DFT results

[DD-PBE0 on HSE06 geometries] m-ZrO2, F-F pair (F(O)–F(O)), charge +1, spin 1/2, on the O site with 3 Zr at a mean 2.09 Å and the O site with 3 Zr at a mean 2.09 Å, about C1 symmetry, nucleus: Zr with 7 O at 2.05 to 2.25 Å, 3.34 Å from the atom with the most spin (remark: not checked against measurements): quadrupole coupling eQVzz/h of ⁹¹Zr = -29.0 MHz